Simulation summary

SevenNet-l3i5 (machine-learned potential) predicts that tetragonal Ga3NiSr [I4mm] has a K_0 of 60 GPa.